Calculations on gaseous ScCl3(NH3) (name: amminetrichloroscandium) with ωB97M-V without VV10//ωB97X-D3(BJ) (remark: not checked against measurements) yield an average static electronic dipole polarizability of 13.0 Å3. With ωB97X-D3(BJ), we obtain for the addition MoOCl4(g) + BCl3(g) → Mo(BCl2O)Cl5(g) a d(B–Cl) of the broken bond in the product of 3.96 Å, a product Mayer bond order for the broken boron–chlorine bond of 0.00, a d(Mo–Cl) of the new bond in the product of 2.27 Å, a Mayer's bond order for the new molybdenum-chlorine bond in the reaction product of 1.20, a d(B–O) of the new bond in the product of 1.37 Å and a Mayer's bond order for the new boron-oxygen bond in the reaction product of 1.11. Calculations on the gas-phase abstraction Ir(EtCp)(cod) + OH → Ir(cyclo[C(CH2CH2)CHCHCHCH])(cod) + H2O (cod: 1,5-cyclooctadiene) with ωB97M-V//ωB97X-D3(BJ) (remark: this method missed its lab check on transition metals' reaction enthalpies) yield an enthalpy change from reactants to products at 298 K of -66.2 kJ/mol, a reaction Gibbs energy Δ_rG at 100 °C and 1 bar of -71.2 kJ/mol, a reaction Gibbs energy Δ_rG at 200 °C and 1 bar of -72.9 kJ/mol, a reaction Gibbs energy Δ_rG at 300 °C and 1 bar of -74.6 kJ/mol and a reaction Gibbs energy Δ_rG at 400 °C and 1 bar of -76.4 kJ/mol. Calculations on a two-atom system of uncharged Be and Co in free space (collision treated classically, repulsive wall only, lowest state found, as a function of relative translational energy) with scalar-relativistic PBE0 (remark: not checked against measurements) yield a momentum-transfer cross section at 100 eV of 1.60 Å², a momentum-transfer cross section at 300 eV of 0.874 Å², a momentum-transfer cross section at 1000 eV of 0.369 Å² and a momentum-transfer cross section at 3000 eV of 0.147 Å².